Calculated properties

| Formula | Symmetry | Functional | Formation energy [eV per atom] |
|---|---|---|---|
| VNbCSi | R3m | GGA-PBEsol | -0.47 |
| cubic GaAuPtLi | F-43m, #216 | PET-OMAD-S (machine-learned potential) | -0.47 |
| Rb2Co4Zn2O7 | P42/mnm | PBE+U | -1.43 |
| monoclinic ordered Zr0.5Hf0.5Si2 | P2/c, #13 | r²SCAN | -0.50 |